DFT results

Crystal, System, Theory, Remark, Result
[CeF3(H2O)3] = [CeF3(OH)(H2O)2]⁻ + H⁺ in aqueous solution, -, r2SCAN-D4/SMD//B3LYP-D4 with 12 explicit outer waters, "the same calculation in ωB97M-V/SMD missed its lab check; the method's mean absolute error on like measurements is 2.6 log units; Ce's f orbital was held fixed, which can move it by several kJ/mol", pKa at 25 °C 11.1
reaction [Zn(H3SiO4)(H2O)5]⁺(aq) ⇌ [Zn(H3SiO4)(OH)(H2O)4](aq) + H⁺(aq), "ligand, in any protonation state: silicate", r2SCAN-D4/SMD//B3LYP-D4 with no outer waters and a literature proton hydration energy, the same calculation in ωB97M-V/SMD missed its lab check; the method's mean absolute error on like measurements is 4.0 log units, pKa at 25 °C 9.2
deprotonation of aqueous C5H8NO4⁻ to give C5H7NO4²⁻ and H⁺, "ligand, in any protonation state: L-glutamate", LC-ωPBE-D3(BJ)/SMD//B3LYP-D4 with no outer waters and a literature proton hydration energy, the same calculation in ωB97M-V/SMD missed its lab check; the method's mean absolute error on like measurements is 3.8 log units, pKa at 25 °C 16.4
aqueous protolytic equilibrium [Mn(OH)(H2O)5]²⁺ ⇄ [Mn(OH)2(H2O)4]⁺ + H⁺, -, PBE0-D3(BJ)/SMD//B3LYP-D4 with no outer waters and a literature proton hydration energy, the same calculation in ωB97M-V/SMD missed its lab check; the method's mean absolute error on like measurements is 4.1 log units, pKa at 25 °C 0.3
the aqueous equilibrium [Cu(OH)(H2O)5]²⁺ ⇌ [CuO(H2O)4]⁺ + H2O + H⁺, -, PBE0-D3(BJ)/SMD//B3LYP-D4 with no outer waters and a literature proton hydration energy, "the same calculation in ωB97M-V/SMD missed its lab check; the method's mean absolute error on like measurements is 4.1 log units; a ligand is largely a radical, so the oxidation state is only formal", pKa at 25 °C -2.1
aqueous protolytic equilibrium [TiCl(OH)(H2O)4]²⁺ ⇄ [TiOCl(H2O)4]⁺ + H⁺, -, ωB97M-V/C-PCM//B3LYP-D4 with no outer waters and a literature proton hydration energy, the same calculation in ωB97M-V/SMD missed its lab check, pKa at 25 °C -16.4
reaction [BaF(H2O)7]⁺(aq) ⇌ [BaF(OH)(H2O)6](aq) + H⁺(aq), -, r2SCAN-D4/SMD//B3LYP-D4 with 12 explicit outer waters, the same calculation in ωB97M-V/SMD missed its lab check; the method's mean absolute error on like measurements is 2.6 log units, pKa at 25 °C 12.3
the aqueous equilibrium [CoCl3(H2O)3]⁻ ⇌ [CoCl3(OH)]²⁻ + 2 H2O + H⁺, -, r2SCAN-D4/SMD//B3LYP-D4 with 12 explicit outer waters, the same calculation in ωB97M-V/SMD missed its lab check; the method's mean absolute error on like measurements is 2.6 log units, pKa at 25 °C 3.4
aqueous dissociation ([Fe(NH3)3(H2O)3]^2+ = [Fe(NH3)3(OH)(H2O)]^+ + H2O + H^+), -, ωB97M-V/SMD//B3LYP-D4 with no outer waters and a literature proton hydration energy, this method missed its lab check; the method's mean absolute error on like measurements is 4.1 log units, pKa at 25 °C 8.2; standard Gibbs energy of reaction at 25 °C 47.0 kJ/mol
solution-phase equilibrium [MoO2F3(H2O)]⁻ ⇄ [MoO2F3(OH)]²⁻ + H⁺ (solvent: water), -, r2SCAN-D4/SMD//B3LYP-D4 with 12 explicit outer waters, the same calculation in ωB97M-V/SMD missed its lab check; the method's mean absolute error on like measurements is 2.6 log units, pKa at 25 °C 5.1
acid dissociation equilibrium [Y(NH3)(H2O)7]³⁺ ⇌ [Y(NH3)(OH)(H2O)6]²⁺ + H⁺ in water, -, ωB97M-V/SMD//B3LYP-D4 with 12 explicit outer waters, this method missed its lab check; the method's mean absolute error on like measurements is 1.6 log units, pKa at 25 °C 6.4; standard Gibbs energy of reaction at 25 °C 36.6 kJ/mol
dissociation of protonated C6H9NO6 in water (C6H10NO6⁺ ⇌ C6H9NO6 + H⁺), "ligand, in any protonation state: nitrilotriacetate", LC-ωPBE-D3(BJ)/SMD//B3LYP-D4 with no outer waters and a literature proton hydration energy, the same calculation in ωB97M-V/SMD missed its lab check; the method's mean absolute error on like measurements is 3.8 log units, pKa at 25 °C 2.1
reaction [Pt(OH)(H2O)3]⁺(aq) ⇌ [Pt(OH)2(H2O)2](aq) + H⁺(aq), -, r2SCAN-D4/SMD//B3LYP-D4 with 12 explicit outer waters, the same calculation in ωB97M-V/SMD missed its lab check; the method's mean absolute error on like measurements is 2.6 log units, pKa at 25 °C 3.7
loss of H⁺ and H2O from the neutral complex [MoO2(H3SiO4)2(H2O)2] to form [MoO2(H3SiO4)2(OH)]⁻ in water, "ligand, in any protonation state: silicate", PBE0-D3(BJ)/SMD//B3LYP-D4 with no outer waters and a literature proton hydration energy, the same calculation in ωB97M-V/SMD missed its lab check; the method's mean absolute error on like measurements is 4.1 log units, pKa at 25 °C 3.4
reaction [Pb(NO3)(H2O)4]⁺ ⇌ [Pb(NO3)(OH)(H2O)2] + H2O + H⁺ in aqueous solution, "ligand, in any protonation state: nitrate", DLPNO-CCSD(T)/CBS//B3LYP-D4 plus ωB97M-V/SMD solvation with no outer waters and a literature proton hydration energy, the same calculation in ωB97M-V/SMD missed its lab check; the method's mean absolute error on like measurements is 4.4 log units, pKa at 25 °C 4.2
the aqueous equilibrium [Co(OH)2(H2O)4] ⇌ [Co(OH)3(H2O)2]⁻ + H2O + H⁺, -, PBE0-D3(BJ)/SMD//B3LYP-D4 with 12 explicit outer waters, the same calculation in ωB97M-V/SMD missed its lab check; the method's mean absolute error on like measurements is 2.2 log units, pKa at 25 °C 8.6